Computed values

r2SCAN meta-GGA run on Bi6TeO12 (space group P-1) finished: r2SCAN phonon thermal conductivity in the a direction at 300 K from Boltzmann transport theory = 1.10 W m-1 K-1, component of the lattice thermal conductivity tensor along b at 300 K (DFT-r2SCAN, BTE) = 1.36 W m-1 K-1, κph ∥ c (300 K, BTE, r2SCAN) = 1.22 W m-1 K-1, phonon mean-free-path at a normalised accumulated thermal conductivity of 0.5 at 300 K (Peierls–Boltzmann equation, r²SCAN) = 8.5 nm, r2SCAN-BTE orientationally averaged lattice thermal conductivity at 300 K in the isotopically pure limit = 1.26 W m-1 K-1, four-phonon scattering fraction for heat-carrying modes at 300 K from the Boltzmann transport equation with r2SCAN = 14.0 %
r2SCAN meta-GGA run on WNiB (space group P-62m) finished: V/N = 10.3 Å3/atom
Boltzmann equation in PET-MAD, on a structure that the potential relaxed and DFT didn't run on Si3As4 (space group C2/m), temperature: 300 finished: average phonon thermal conductivity at 300 K from Boltzmann transport with an ML potential = 16.00 W m-1 K-1, κph at 300 K along the most thermally conductive direction, from the BTE using a machine learning potential (MLP) = 33.03 W m-1 K-1, κL along the lowest-κ direction at 300 K (MLIP, BTE) = 3.89 W m-1 K-1, ratio of κL along the most conductive direction to that along the least conductive at 300 K (Boltzmann transport, ML interatomic potential) = 8.49, isotopically pure mean κL at 300 K (MLIP, BTE) = 16.07 W m-1 K-1, MLIP-BTE average phonon linewidth normalized by frequency at 300 K = 0.52 %
r²SCAN+rVV10 run on AgMg2AlS4 (space group Cmmm) finished: theoretical minimum direct energy gap = 0.97 eV
r²SCAN+rVV10 run on (110)-oriented AgIn5S8 surface (space group F-43m) finished: surface energy per unit area = 0.67 J m⁻²
r2SCAN meta-GGA run on CsBaBi (space group Pnma) finished: net spin moment = 0.00 Bohr magnetons per atom
r2SCAN meta-GGA run on Sr2AuSi3 (space group Fddd) finished: E_form = -0.69 eV/atom
r2SCAN meta-GGA run on GaP (space group P63mc) finished: bulk modulus = 88 GPa; vs measured: GaP (F-43m): bulk modulus 91.43 GPa
HSE06 hybrid DFT run on Mg6ZnBe5Si6O24 (space group P1) finished: theoretical minimum direct energy gap = 6.58 eV
HSE06 hybrid DFT run on HfSn3O8 (space group Cmmm) finished: theoretical minimum direct energy gap = 3.72 eV, theoretical Eg^SOC = 3.72 eV
r²SCAN+rVV10 run on RbAuH3 (space group I4/mmm) finished: bulk modulus = 20 GPa
r2SCAN meta-GGA run on (112)-oriented BaPd2Sb2 surface (space group P4/nmm) finished: work function = 3.72 eV